DFT results

Q: What does RPBE on rescaled r2SCAN geometries give for (111) cleavage with H occupying interstitial sites on the fracture plane in Cu [Fm-3m] (2.01 H per nm² or 1 per 9 primitive cells of the plane, neutral cell, cut between atomic planes 2.06 Å apart)?
A: The E_seg per H atom (bulk → relaxed cleavage surface, negative values weaken cohesion) is -0.64 eV and the relaxed (W_sep − W_sep,pure)/W_sep,pure is -8.7 %.